Crystal  Symmetry  Case  Method  Static relative permittivity
K3Cl2Br  P-3m1, trigonal  -  DFT (PBE)  10
SnSiO4  Pmn2_1, orthorhombic  (100)-plane biaxial strain: +1.5%  DFT (PBEsol)  13